Computed values

Crystal; Symmetry; Case; Functional; Remark; Valence band maximum below the vacuum level [eV]
cesium tribromide(11-20) surface; R-3m; 16.0 Å film; PBEsol; -; 6.17
Ca2CdAsBi(100) surface; Cmc21; 8.9 Å film; vdW-DF3-opt1; -; 3.88
ordered Sn0.5Ge0.5Se0.5Te0.5(010) surface; R3m; 8.3 Å film; HSE06; -; 4.89
Pt5NiGe4(010) surface; Amm2; 3.5 Å film; PBEsol; -; 4.94
PbCdI4; C2/m; atomically thin sheet, 2 layers; rVV10; -; 6.20
Ga6P5Sb(010) surface; Cm; 17.6 Å film; r²SCAN+rVV10; -; 4.92
ordered Cd0.2Zn0.8S0.6Te0.4(010) surface; Imm2; 8.1 Å film; LDA; -; 5.10
SnGe3; C2; (100) surface, 4.2 Å film, hydrogen-capped; BEEF-vdW; -; 5.17
Sn2Pt2SSe7; Cm; sheet, 1 layer; TASK; doubtful; 5.90
potassium hydrosulfide(110) surface; Pmc21; 4.1 Å film; rSCAN; -; 4.52
lanthanum vanadate(001) surface; I41/a; 11.9 Å film; LDA; -; 7.10
SrAgTeF(100) surface; P4/nmm; 6.4 Å film; HISS; -; 3.81
ordered WS1.5Te0.5; -; vanadium replacing tungsten (next to 5 S and 1 Te) in a sheet, 1 in 12; PBEsol; doubtful; 5.68
RbNaCdO2(001) surface; C2/c; 9.6 Å film; BEEF-vdW; -; 3.70
PbGeI4; C2/m; atomically thin sheet, 4 layers; r2SCAN; -; 6.21
K2LiScCl6; I4/m; (100) surface, 3.4 Å film; r2SCAN; -; 6.74